Computed values

transition-state theory on rev-vdW-DF2//r2SCAN+rVV10 gives the reaction O-[C6H11]* + Ru(EtCp)2 → O-Ru(EtCp)* + [C6H11]EtCp (Ru(EtCp)2 = bis(ethylcyclopentadienyl)ruthenium) at a full inhibitor layer of 3-hexyne (bound by hexyne + H* → C6H11*; 2.5 per nm²) on amorphous HfO2 with 6.7 OH/nm² (1.19 nm² supercell, gas pressure 10 Pa) (remark: not checked against measurements; an unconfirmed saddle; one patch of a glass that a learned potential made; the separated products may be too high; with estimated vibrations) a log10 of the site-normalized net reaction rate in s⁻¹ at 150 °C, with competing channels neglected of -38.1, a log10 of the site-normalized net reaction rate in s⁻¹ at 250 °C, with competing channels neglected of -31.2 and a log10 of the site-normalized net reaction rate in s⁻¹ at 350 °C, with competing channels neglected of -26.5. transition-state theory on r2SCAN+rVV10 gives the reaction MoO2Cl2 → MoOCl2* + O* at a full inhibitor layer of aniline (bound by aniline → C6H6N* + ½ H2; 2.6 per nm²) on bare Mo(110) (1.54 nm² cell, gas at 10 Pa) (remark: not checked against measurements; the adsorbed precursor is ionized, so this holds only at about one per cell; the inhibitors move aside, over an unknown barrier; the product can fall back, so it assumes a further step that takes 1 s; with estimated vibrations) a log10 of the site-normalized net reaction rate in s⁻¹ at 250 °C, with competing channels neglected of -3.3, a log10 of the site-normalized net reaction rate in s⁻¹ at 400 °C, with competing channels neglected of -5.8 and a log10 of the site-normalized net reaction rate in s⁻¹ at 550 °C, with competing channels neglected of -7.3. transition-state theory on r2SCAN+rVV10 gives the reaction RuCp2 → C10H9Ru* + H* (by C-H scission, on the surface's metal atoms; RuCp2 = bis(cyclopentadienyl)ruthenium) at a full inhibitor layer of ethanol (bound by EtOH → C2H5O* + ½ H2; 6.7 per nm²) on bare (100) face of TiN (1.78 nm² supercell, gas pressure 10 Pa) (remark: not checked against measurements; from a constrained structure, not a true saddle; the final products' energy is unknown; with estimated vibrations) a log10 of the site-normalized net reaction rate in s⁻¹ at 150 °C, with competing channels neglected of -29.0, a log10 of the site-normalized net reaction rate in s⁻¹ at 250 °C, with competing channels neglected of -23.4 and a log10 of the site-normalized net reaction rate in s⁻¹ at 350 °C, with competing channels neglected of -19.5. transition-state theory on optB88-vdW//r2SCAN+rVV10 predicts that the reaction O-H* + Hf(NMe2)4 → O-Hf(NMe2)3* + HNMe2 (Hf(NMe2)4 = tetrakis(dimethylamido)hafnium) at a full inhibitor layer of acetic acid (bound by AcOH + OH* → C2H3O2* + H2O; 0.7 per nm²) on methylated amorphous SiO2 (a model of SiOCH), with 2.8 Si-CH3 and 1.4 OH per nm² (1.45 nm² cell, gas at 10 Pa) (remark: not checked against measurements; from a constrained structure, not a true saddle; one patch of a glass that a learned potential made; the slab may have a lower form; the top may be a constrained point on the way into the layer; with estimated vibrations) has a log10 of the site-normalized net reaction rate in s⁻¹ at 150 °C, with competing channels neglected of 0.1, a log10 of the site-normalized net reaction rate in s⁻¹ at 250 °C, with competing channels neglected of -1.0 and a log10 of the site-normalized net reaction rate in s⁻¹ at 350 °C, with competing channels neglected of -1.7. transition-state theory on optB88-vdW//r2SCAN+rVV10 gives the reaction [C2H5O]* + Mo(PhEt)2 → [C2H5O]Mo(PhEt)* + PhEt (Mo(PhEt)2 = bis(ethylbenzene)molybdenum) at a full inhibitor layer of ethanol (bound by EtOH + OH* → C2H5O* + H2O; 5.4 per nm²), less one molecule per cell, on amorphous Al2O3 with 7.2 OH per nm² (1.11 nm² cell, gas at 10 Pa) (remark: not checked against measurements; crowded by its periodic images; from a constrained structure, not a true saddle; one patch of a glass that a learned potential made; the separated products may be too high; the slab has a lower form; the top may be a constrained point on the way into the layer; with estimated vibrations) a log10 of the site-normalized net reaction rate in s⁻¹ at 150 °C, with competing channels neglected of -24.5, a log10 of the site-normalized net reaction rate in s⁻¹ at 250 °C, with competing channels neglected of -20.2 and a log10 of the site-normalized net reaction rate in s⁻¹ at 350 °C, with competing channels neglected of -17.3. transition-state theory on optB88-vdW//r2SCAN+rVV10 predicts that the reaction N-H* + SiMe3(NEt2) → N-SiMe3* + HNEt2 (SiMe3(NEt2) = (diethylamino)trimethylsilane) on amorphous Si3N4, surface groups: 4.3 NH2/nm² + 4.3 NH/nm² (1.16 nm² supercell, gas pressure 10 Pa) (remark: r2SCAN+rVV10 missed its lab check on sticking probabilities; its edge-sharing tetrahedra may be unusually reactive; one patch of a glass that a learned potential made; the slab has a lower form) has a log10 of the site-normalized net reaction rate in s⁻¹ at 150 °C, with competing channels neglected of -10.3, a log10 of the site-normalized net reaction rate in s⁻¹ at 250 °C, with competing channels neglected of -9.0, a log10 of the site-normalized net reaction rate in s⁻¹ at 350 °C, with competing channels neglected of -8.1 and a log10 of the site-normalized net reaction rate in s⁻¹ at 450 °C, with competing channels neglected of -7.4. transition-state theory on ωB97M-V//r2SCAN+rVV10 predicts that the reaction O-H* + HfCl4 → O-HfCl3* + HCl at a full inhibitor layer of ethanol (bound by EtOH + OH* → C2H5O* + H2O; 4.5 per nm²), less one molecule per cell, on hydroxylated monoclinic ZrO2(-111), with 4.5 bridging OH per nm² (1.33 nm² cell, gas at 10 Pa) (remark: not checked against measurements; from a constrained structure, not a true saddle; the true top may be higher; with estimated vibrations) has a log10 of the site-normalized net reaction rate in s⁻¹ at 150 °C, with competing channels neglected of 1.3, a log10 of the site-normalized net reaction rate in s⁻¹ at 250 °C, with competing channels neglected of 3.7 and a log10 of the site-normalized net reaction rate in s⁻¹ at 350 °C, with competing channels neglected of 4.1. transition-state theory on rev-vdW-DF2//r2SCAN+rVV10 predicts that the reaction Hf(NMe2)4 → Hf(NMe2)3* + NMe2* (Hf(NMe2)4 = tetrakis(dimethylamido)hafnium) at a full inhibitor layer of bis(dimethylamino)dimethylsilane (bound by SiMe2(NMe2)2 → SiC6H17N2* + ½ H2; 0.7 per nm²) on bare cobalt(0001) (1.47 nm² supercell, gas pressure 10 Pa) (remark: not checked against measurements; an unconfirmed saddle; the inhibitors move aside, over an unknown barrier; the product can fall back, so it assumes a further step that takes 1 s; with estimated vibrations) has a log10 of the site-normalized net reaction rate in s⁻¹ at 150 °C, with competing channels neglected of 3.5, a log10 of the site-normalized net reaction rate in s⁻¹ at 250 °C, with competing channels neglected of -0.5 and a log10 of the site-normalized net reaction rate in s⁻¹ at 350 °C, with competing channels neglected of -3.3. transition-state theory on HSE06-D3(BJ)//r2SCAN+rVV10 predicts that the reaction O-H* + HfCl4 → O-HfCl3* + HCl at a full inhibitor layer of acetic acid (bound by AcOH + OH* → C2H3O2* + H2O; 3.9 per nm²), less one molecule per cell, on amorphous Ta2O5 with 4.7 OH per nm² (1.27 nm² cell, gas at 10 Pa) (remark: not checked against measurements; one patch of a glass that a learned potential made; other bonds change too; the slab has a lower form; with estimated vibrations) has a log10 of the site-normalized net reaction rate in s⁻¹ at 150 °C, with competing channels neglected of 4.2, a log10 of the site-normalized net reaction rate in s⁻¹ at 250 °C, with competing channels neglected of 4.1 and a log10 of the site-normalized net reaction rate in s⁻¹ at 350 °C, with competing channels neglected of 4.1. transition-state theory on r2SCAN+rVV10 gives the reaction RuO4 → RuO3* + O* at a full inhibitor layer of acetylacetone (enol) (bound by Hacac → C5H7O2* + ½ H2; 2.5 per nm²) on bare ruthenium(0001) (1.57 nm² supercell, gas pressure 10 Pa) (remark: not checked against measurements; the inhibitors move aside, over an unknown barrier; with estimated vibrations) a log10 of the site-normalized net reaction rate in s⁻¹ at 150 °C, with competing channels neglected of 4.3, a log10 of the site-normalized net reaction rate in s⁻¹ at 250 °C, with competing channels neglected of 4.3 and a log10 of the site-normalized net reaction rate in s⁻¹ at 350 °C, with competing channels neglected of 4.2. transition-state theory on HSE06-D3(BJ)//r2SCAN+rVV10 predicts that the reaction Ru(tmm)(CO)3 → C7H5O3Ru* + H* (by C-H scission, and then H2O leaves to the gas; Ru(tmm)(CO)3 = tricarbonyl(trimethylenemethane)ruthenium) at a full inhibitor layer of acetic acid (bound by AcOH + OH* → C2H3O2* + H2O; 5.7 per nm²), less one molecule per cell, on wurtzite CoO(0001) with 5.7 bridging OH per nm² (a model of cobalt's native oxide) (1.40 nm² cell, gas at 10 Pa) (remark: not checked against measurements; from a constrained structure, not a true saddle; the highest top is that of the by-product's leaving; the true top may be higher; with estimated vibrations) has a log10 of the site-normalized net reaction rate in s⁻¹ at 150 °C, with competing channels neglected of -18.6, a log10 of the site-normalized net reaction rate in s⁻¹ at 250 °C, with competing channels neglected of -15.2 and a log10 of the site-normalized net reaction rate in s⁻¹ at 350 °C, with competing channels neglected of -12.8. transition-state theory on optB88-vdW//r2SCAN+rVV10 predicts that the reaction nPrCOOH → C4H7O2* + H* (by C-H scission; nPrCOOH = butanoic acid) on bare tungsten(110) (1.13 nm² supercell, gas pressure 10 Pa) (remark: r2SCAN+rVV10 missed its lab check on sticking probabilities; assumes that the H is carried off; the adsorbed molecule has a nearly broken bond) has a log10 of the site-normalized net reaction rate in s⁻¹ at 150 °C, with competing channels neglected of 4.4, a log10 of the site-normalized net reaction rate in s⁻¹ at 250 °C, with competing channels neglected of 4.4, a log10 of the site-normalized net reaction rate in s⁻¹ at 350 °C, with competing channels neglected of 4.4 and a log10 of the site-normalized net reaction rate in s⁻¹ at 450 °C, with competing channels neglected of 4.3. transition-state theory on optB88-vdW//r2SCAN+rVV10 predicts that the reaction O-H* + Ru(tmm)(CO)3 → O-Ru(CO)3(tmm·H)* (Ru(tmm)(CO)3 = tricarbonyl(trimethylenemethane)ruthenium) at a full inhibitor layer of 3-hexyne (bound by hexyne + H* → C6H11*; 2.7 per nm²), less one molecule per cell, on amorphous TiO2 with 4.1 OH/nm² (1.46 nm² supercell, gas pressure 10 Pa) (remark: not checked against measurements; one patch of a glass that a learned potential made; the product can fall back, so it assumes a further step that takes 1 s; with estimated vibrations) has a log10 of the site-normalized net reaction rate in s⁻¹ at 150 °C, with competing channels neglected of -4.4, a log10 of the site-normalized net reaction rate in s⁻¹ at 250 °C, with competing channels neglected of -5.8 and a log10 of the site-normalized net reaction rate in s⁻¹ at 350 °C, with competing channels neglected of -7.1. transition-state theory on rev-vdW-DF2//r2SCAN+rVV10 predicts that the reaction Hthd → C11H19O2* + H* (by C-H scission; Hthd = 2,2,6,6-tetramethyl-3,5-heptanedione (enol)) on bare copper(111) (1.48 nm² supercell, gas pressure 10 Pa) (remark: this method missed its lab check on sticking probabilities; assumes that the H is carried off; with estimated vibrations) has a log10 of the site-normalized net reaction rate in s⁻¹ at 150 °C, with competing channels neglected of -7.6, a log10 of the site-normalized net reaction rate in s⁻¹ at 250 °C, with competing channels neglected of -6.2, a log10 of the site-normalized net reaction rate in s⁻¹ at 350 °C, with competing channels neglected of -5.2 and a log10 of the site-normalized net reaction rate in s⁻¹ at 450 °C, with competing channels neglected of -4.4. transition-state theory on ωB97M-V//r2SCAN+rVV10 gives the reaction Ge-H* + SiMe3(NMe2) → Ge-SiMe3* + HNMe2 (SiMe3(NMe2) = (dimethylamino)trimethylsilane) on Si0.5Ge0.5(100), with OH on each dimer's Si and H on its Ge, on alternate sides of the row (1.22 nm² supercell, gas pressure 10 Pa) (remark: r2SCAN+rVV10 missed its lab check on sticking probabilities; one random arrangement of the alloy; with estimated vibrations) a log10 of the site-normalized net reaction rate in s⁻¹ at 150 °C, with competing channels neglected of -8.3, a log10 of the site-normalized net reaction rate in s⁻¹ at 250 °C, with competing channels neglected of -7.1, a log10 of the site-normalized net reaction rate in s⁻¹ at 350 °C, with competing channels neglected of -6.3 and a log10 of the site-normalized net reaction rate in s⁻¹ at 450 °C, with competing channels neglected of -5.7.